Calculated properties

Formula & Space group & Case & Theory & Calculated largest E$_{g}$ near the Fermi energy [eV] & Calculated ε(lowest unoccupied) − ε(highest occupied) [eV] & experiment \\
\hline
monoclinic dialuminum tritelluride & Cc, monoclinic & Ge incorporated on the Al sublattice (site 2 of 2), 1-in-24 replacement & HSE06 & 1.225 & 0.000 & undoped Al2Te3 (phase not stated): band gap = 2.5 eV \\
cubic Na$_{4}$BrI$_{3}$ & Pm$\bar{3}$m, cubic & neutral antisite Na on the Br sublattice, 32-atom simulation cell & r2SCAN & 3.252 & 1.560 & - \\
rhombohedral Ba$_{4}$N$_{2}$FBr & R$\bar{3}$m, rhombohedral & As incorporated on the N sublattice, 1-in-8 replacement & GW (G0W0@r²SCAN) & 1.687 & 1.687 & - \\
high-pressure clinoenstatite (magnesium metasilicate) & - & C incorporated on the Si sublattice, doped with 25% carbon & HISS & 7.584 & 7.584 & undoped MgSiO3 (enstatite, Pbca): band gap = 8.8 eV (300 K, normal-incidence specular reflectance) \\
orthorhombic bismuth sesquioxide & Pbcn, orthorhombic & neutral He interstitial defect, 40-atom simulation cell & r2SCAN & 2.478 & 2.478 & undoped Bi2O3 (α): band gap = 2.85 eV (indirect) \\
rhombohedral RaSnF6 & R-3, No. 148 & - & HSE06 & 7.614 & 7.614 & - \\
h-boron nitride & P6$_{3}$/mmc, hexagonal & Ga incorporated on the B sublattice, doped with 3.12% gallium & DSH & 6.301 & 6.301 & undoped BN (hexagonal, P63/mmc): band gap = 6.4 eV (approximate) \\
monoclinic SrBi$_{2}$O$_{4}$ & C2/m, monoclinic & Ba incorporated on the Sr sublattice, 1-in-4 replacement & HISS & 4.247 & 4.247 & - \\